CsHg₂GaTe₄ [I222, no. 23]
functional: rMS-RPBEl
computed band gap: 1.58 eV